monoclinic ordered ZnTe0.5S0.5 (space group Cm) by derived from r²SCAN and from the RPA on formation and cohesion (on r²SCAN's orbitals) => −ΔH_f/V from the RPA 5.21 kJ/cm³